Calculated properties

| formula | symmetry | system | theory | remark | result |
|---|---|---|---|---|---|
| ferroelectric orthorhombic HfO2 | - | O vacancy next to a substitutional Y impurity at the Hf site (V_O–Y_Hf), charge +2, spin 1/2, on the O site with 3 Hf at a mean 2.10 Å, about C1 symmetry, nucleus: Hf with 7 O at 2.01 to 2.25 Å, 3.09 Å from the atom with the most spin | HSE | the electron may be partly the host's own; the isotropic part lacks core polarization | Hf-177 isotropic HFCC -6.55 MHz; axial part (A∥ − A_iso)/2 of the ¹⁷⁷Hf hyperfine tensor -0.17 MHz |
| reaction Ru(Me-amd)2(CO)2* → Ru(Me-amd)(CO)2* + Me-amd* on Ru(10-15) precovered with 5.9 NH per nm² | - | 1.69 nm² cell, Me-amd: N,N'-dimethylacetamidinate | r2SCAN+rVV10//rev-vdW-DF2 | the same calculation in rev-vdW-DF2 missed its lab check on clean surfaces' barriers; the layer rearranges into a higher form than its reference, and a lower one may exist; the search may have missed a lower arrangement of the layer | forward activation barrier from the adsorbed reactant 0.33 eV; ETS − E(gas-phase reactant) -3.27 eV; ΔETS relative to the clean surface (gas-phase reference for both) 3.05 eV |
| barium substituting for aluminum at the 180-degree domain wall on (11-20) in wurtzite AlN | - | the armchair inversion boundary, charge -1, one defect per 107 Å² of wall, wall moving held flat | r2SCAN+rVV10 | not checked against measurements; uncorrected for its images' field, which can attract the wall | activation energy for the domain wall to step through the defect (easier direction) 2.115 eV; barrier to the wall stepping through the defect in the less favorable direction 2.116 eV; largest overall uphill energy for the domain wall to get past the defect, easier of the two directions 2.525 eV; largest overall uphill energy for the domain wall to get past the defect, harder of the two directions 2.525 eV |
| amorphous In-Ga-O with In:Ga = 1:5 | - | O atom (bonded to 1 In and 2 Ga; 3.34 Å from the defect) at an O vacancy (charge +2; the missing O was bonded to 3 Ga; nearest metals Ga at 1.9 Å, Ga at 2.2 Å, Ga at 2.8 Å, Ga at 3.0 Å and Ga at 3.3 Å) | r²SCAN | such values missed their lab check; a learned potential made the glass; includes a lasting rearrangement of the glass; the sign means little, as η is near 1 | ¹⁷O QCC (C_Q) -3.86 MHz; quadrupole asymmetry parameter η 0.96 |
| Si DB (3 N back-bonds) with P on the Si site, Si3N4 on polar Al0.25Ga0.75N, near-interface | - | 1.0 Å into the amorphous Si3N4 from interface 2, the N face, (000-1), of Al0.25Ga0.75N against Si3N4 | HSE | one site in one model | total spin moment in charge state +1 1 μ_B; d_min of the P atom (bond to N, q = +1) 1.654 Å; IAO atomic charge of P for the defect in charge state +1 1.39 e; largest Hirshfeld-projected spin on any one atom, an P atom, charge state +1 0.50 μ_B |
| hydroxylated MgO(111), with 13.1 bridging OH per nm² | - | band of the umbrella of CH3 bonded to N (6 modes per cell) at the reacting site after the step O-H* + Hf(NMe2)4 → O-Hf(NMe2)3* + HNMe2, 0.9 nm² cell | rev-vdW-DF2 | not checked against measurements; the product may have lower forms | out-of-plane IR intensity per cell 0.5 km/mol |
| Al(C2H5)3 adsorbed on the Al-terminated NiAl(100) surface | - | - | RPBE//rev-vdW-DF2 | the same calculation in rev-vdW-DF2 missed its lab check; some starts fell apart, so it may be short-lived | binding energy to the surface (negative if bound) -0.19 eV; ΔEf (vs. Al(s), CH4(g), H2(g)) 4.77 eV |
| Co | Fm-3m | S interstitial (S_i), ferromagnetic, under 1 bar each of H2S and H2, if no compound forms | r2SCAN on rescaled RPBE geometries | not checked against measurements; this functional tends to overestimate metals' moments | common logarithm of the equilibrium S-to-host atom ratio in solid solution at 100 °C -46.0; common logarithm of the equilibrium S-to-host atom ratio in solid solution at 400 °C -26.8; common logarithm of the equilibrium S-to-host atom ratio in solid solution at 800 °C -17.8 |
| HfZrO4 | Pc | Si on Hf's site next to Si on Hf's site, polar orthorhombic phase, Hf and Zr in alternate (001) planes, charge +1, spin 1/2, about C1 symmetry, nucleus: Zr with 7 O at 2.09 to 2.29 Å, 3.7 Å from the atom with the most spin | PBEsol on HSE06 geometries | a lower, rearranged state exists; the isotropic part lacks core polarization | Zr-91 spin-dipolar hyperfine constant A_dip (A∥ = A_iso + 2A_dip) -0.33 MHz |
| N on Si's site near the interface of nitrided SiO2 on Si(001) | - | 2.6 Å into the Si from interface 1 | r²SCAN | one site in one model; one charge is only metastable; includes a wider rearrangement of the stack; its rebonding leaves an atom further out short of a bond; the same calculation in HSE06 missed its lab check | thermodynamic transition level ε(+1/0) relative to the Si valence band maximum -0.03 eV |
| amorphous Si28B6P4O75 (BPSG, 3 B : 2 P : 14 Si) | - | reaction P-O + HCl → P-Cl + H-O of one molecule with one P-O bond, at one 1.57 Å bond picked as typical, with the attacked P bonded to 4 O, and the leaving O to 1 P and 1 Si at an angle of 123° to the bond, before the molecule comes | r2SCAN+rVV10 | the glass is a bond-switching model | net charge on the attacked P by Bader partitioning 3.77 e; QTAIM charge of the leaving O atom -1.59 e |
| IrSi | Pnma | Ru on Ir's site | r²SCAN | not checked against measurements | heat of solution of ruthenium (references: bulk Ru and bulk Ir) 0.39 eV |
| NH3-mediated aqueous Si–O bond hydrolysis in the Si(NH2)(OH)2-OSiH3 cluster model of SiO_xN_y | - | 3 further explicit waters, etchant at 1 mol/L, associative path | LC-ωPBE-D3(BJ)/SMD//B3LYP-D4 | this method missed its lab check | Gibbs free energy of the reactant complex relative to the separated reactants at 25 °C 22.3 kJ mol⁻¹; relative Gibbs energy of TS1 (Si-O bond forming and H transfer, 25 °C, separated reactants taken as zero) 43.5 kJ mol⁻¹; ΔG(separated reactants → intermediate adduct) at 25 °C 9.4 kJ mol⁻¹; Gibbs energy of the Si–O cleavage transition state (TS2) at 25 °C measured from the reactants at infinite separation 54.8 kJ mol⁻¹; ΔG of the product complex vs. separated reactants (25 °C) 25.1 kJ mol⁻¹ |
| OH-terminated α-cristobalite SiO2(101) with 4.9 single Si-OH groups per nm² | - | band of the C-H stretch of CH2 bonded to C and N (mixed with the antisymmetric C-H stretch of CH2 bonded to two C; the highest in wavenumber of 3 such; one mode per cell) at the reacting site after the step O-H* + SiMe3(NC4H8) → O-SiMe2(NC4H8)* + CH4, 1.6 nm² cell | rev-vdW-DF2 | the product may have lower forms | mean bond distance of the stretching bonds 1.099 Å |
| AlV2C | P6_3/mmc | Sc diffusing by the vacancy mechanism, on Al's site, paired with a vacancy of Al | RPBE on r2SCAN geometries | not checked against measurements; an upper bound; activation energies built on it missed their lab check | migration barrier within the (001) plane 0.83 eV; peak energy of the highest impurity–vacancy exchange step, measured from the most strongly bound impurity–vacancy pair 0.70 eV |
| rearranged form of bare monoclinic ZrO2(001), after replacing 0.9 O per nm² by S | - | 1.07 nm² cell | r2SCAN+rVV10 | - | Q_Bader (mean) of added S bound to 3 Zr -1.24 e; ⟨d(S–Zr)⟩ for added S bonded to 3 Zr 2.729 Å |
| amorphous Al2O3 with 7.2 OH per nm² | - | C atom (bonded to 3 H and C; one of 4 alike) of intact adsorbed Hf(OEt)4, coverage 0.45 per nm² | r2SCAN+rVV10 | one small patch, and a learned potential made the glass; the surface is metastable, as it has a lower form; a bond of the surface opens | r(C-H) 1.09 Å; bonded C–C distance 1.52 Å; height z (z = 0 at the top heavy atom of the adsorbate-free surface) 4.1 Å |
| reaction Al(C2H5)(EtCp)* → Al(C2H5)* + (EtCp)* on Al/Ru-terminated RuAl(110) | - | - | harmonic transition-state theory on r2SCAN+rVV10//rev-vdW-DF2 | the same calculation in rev-vdW-DF2 missed its lab check on barriers; an adsorbate's ring lies on the surface, and has nearly left its metal; the slab's lower magnetic state isn't used | base-10 logarithm of the forward reaction rate constant in s⁻¹ at 200 °C 9.7; base-10 logarithm of the forward reaction rate constant in s⁻¹ at 300 °C 10.4; base-10 logarithm of the forward reaction rate constant in s⁻¹ at 400 °C 10.8 |
| AlN | - | substitutional Ca impurity at the Al site next to a substitutional Ca impurity at the Al site (Ca_Al–Ca_Al), charge 0, spin 1, about C1 symmetry, nucleus: Al with 4 N at 1.85 to 1.95 Å, 4.93 Å from the atom with the most spin | PBEsol on HSE06 geometries | - | ²⁷Al CQ 8.26 MHz; Voronoi spin population of the atom 0.002 electrons |
| Ba-doped rock-salt SrO (8 Ba replacing Sr in 16 formula units) | - | one quasi-random cell, stress-free, space group P1 | DD-PBE0 on r2SCAN+rVV10 geometries | not checked against measurements | computed band-gap energy 4.3 eV |
| gas-phase dissociative ionization e⁻ + LaCl3(SMe2) → LaCl3⁺ + Me2S + 2 e⁻ | - | - | CCSD(T)//ωB97X-D3(BJ) | not checked against measurements | thermochemical threshold at 0 K 11.28 eV |
| amorphous Ga-Zn-O with Ga:Zn = 2:1 | - | O atom (bonded to 2 Ga and 2 Zn; 3.49 Å from the defect) at an O vacancy holding two H (charge +2; as one H on metal and a hydroxyl; the missing O was bonded to 2 Ga and 2 Zn; nearest metals Ga at 1.7 Å, Ga at 2.3 Å, Zn at 2.4 Å, Zn at 2.5 Å and Ga at 3.5 Å) | r²SCAN | such values missed their lab check; a learned potential made the glass | ¹⁷O QCC (C_Q) 3.49 MHz; quadrupole asymmetry parameter η 0.11 |
| SiH3SiH2 adsorbed on Rh(111) precovered with 2.5 Me-amd per nm² | - | 1.57 nm² cell, Me-amd: N,N'-dimethylacetamidinate | rev-vdW-DF2 | an adsorbate has partly split | smallest bond length between Si of the adsorbate and Rh of the surface 2.25 Å; smallest bond length between H of the adsorbate and Rh of the surface 1.63 Å; largest Si-H bond length inside the adsorbate 1.90 Å; adsorbate Si–Si bond length 2.91 Å |
| RhSi | Pnma | S_i diffusion, on the way S takes a site of Si and pushes that atom out, in the slowest direction, along [100] | PBEsol + harmonic transition-state theory on rescaled r2SCAN geometries and vibrations | not checked against measurements; most of the impurity would be trapped at vacancies, so a measured diffusivity would be lower | base-10 logarithm of the diffusivity D (m²/s) at 100 °C -21.8; base-10 logarithm of the diffusivity D (m²/s) at 400 °C -14.9; base-10 logarithm of the diffusivity D (m²/s) at 800 °C -11.8; activation energy for diffusion from the Arrhenius slope at 400 °C 1.13 eV; log₁₀[D₀/(m² s⁻¹)] at 400 °C -6.5 |
| wurtzite AlN with Zn on 16.7% of the cation sites and Zr on 16.7% of the cation sites | - | (0001) film at -3% biaxial strain, one quasi-random Al32Zn8Zr8N48 cell, uniform polarization reversal through the layered hexagonal structure | r2SCAN+rVV10 | not checked against measurements | ferroelectric switching barrier 509.5 meV per formula unit; E_reversed − E_initial (dopants fixed in place) -7.5 meV per formula unit; c-axis spontaneous polarization, half the polarization change on switching 135.9 μC/cm² |
| amorphous In-Zn-O with In:Zn = 1:2 | - | In atom (bonded to 5 O at 2.05 to 2.24 Å), defect-free, quenched sample 4 | LAK on r2SCAN geometries | such values missed their lab check, which had only other elements; a learned potential made the glass | ¹¹⁵In NQCC (C_Q) -130 MHz |
| amorphous Si3N4 surface terminated with 4.3 NH2 and 4.3 NH groups per nm² | - | band of the symmetric C-H stretch of CH3 bonded to N (the higher in wavenumber of 2 such; one mode per cell) at the reacting site after the step N-H* + Hf(NMe2)4 → N-Hf(NMe2)3* + HNMe2, 1.2 nm² cell | GGA-PBEsol | such values missed their lab check in r2SCAN+rVV10; one small patch, and a learned potential made the glass; the product may have lower forms | harmonic frequency ω 2889 cm⁻¹ |
| x = 1.5 composition of a-SiOₓ modeled by Si44O66 | - | reaction Si-Si + HCl → Si-Cl + H-Si of one molecule with one Si-Si bond, at one 2.31 Å bond picked as typical, with the attacked Si bonded to 1 O and 3 Si, and the leaving Si to 3 O and 1 Si at angles of 105°, 111° and 116° to the bond | PBE0-D3(BJ) on r2SCAN+rVV10 geometries | barely checked against measurements; the glass is a bond-switching model; other bonds change too; probably about 0.2 eV too low, to judge by coupled cluster on molecules | transition-state energy relative to the gas-phase molecule and pristine glass 1.65 eV; ΔE‡ relative to the molecule's lowest minimum beside the bond 1.93 eV |
| Mo substituting for one Si atom in the top layer of Si/Ti-terminated TiSi(210) | - | axes b < c < a | RPBE on rescaled rev-vdW-DF2 geometries | the same calculation in rev-vdW-DF2 missed its lab check on pure metals | substitutional energy of Mo at the Si site (μ_Mo and μ_Si from the pure solids) 2.74 eV; segregation energy relative to the equivalent site 5.0 Å below the surface (negative if this site is favored) 0.02 eV |
| gaseous BrF3 | - | name: bromine trifluoride | G0W0@ωB97X-D3(BJ)//ωB97X-D3(BJ) | - | binding energy of the occupied level numbered 1 from the HOMO, degenerate sets counted once 12.3 eV; binding energy of the occupied level numbered 2 from the HOMO, degenerate sets counted once 14.0 eV; binding energy of the occupied level numbered 3 from the HOMO, degenerate sets counted once 14.7 eV; binding energy of the occupied level numbered 4 from the HOMO, degenerate sets counted once 15.2 eV; binding energy of the occupied level numbered 5 from the HOMO, degenerate sets counted once 15.8 eV; binding energy of the occupied level numbered 6 from the HOMO, degenerate sets counted once 16.9 eV |
| BN | F-43m | N vacancy next to a substitutional Be impurity at the B site (V_N–Be_B), charge +1, spin 1/2, about C3v symmetry, nucleus: B with 4 N at 1.55 to 1.60 Å, 2.4 Å from the atom with the most spin, mean of 6 alike | HSE | in a test radical the isotropic part was over 25% off the all-electron value | principal ¹¹B hyperfine coupling constant of smallest magnitude 4.01 MHz; middle ¹¹B hyperfine tensor eigenvalue (ordered by magnitude) 4.20 MHz; largest-magnitude principal value of the ¹¹B hyperfine tensor 6.71 MHz; core-polarization correction to the ¹¹B Fermi-contact hyperfine coupling -0.54 MHz |
| SiH3I adsorbed on Si-terminated Mo5Si3(110) | - | - | detailed balance with unit sticking on rev-vdW-DF2 | this method missed its lab check on binding energies; some starts fell apart, so it may be short-lived | lg(k_des/s⁻¹) at T = 200 °C 2.0; lg(k_des/s⁻¹) at T = 300 °C 4.5; lg(k_des/s⁻¹) at T = 400 °C 6.3 |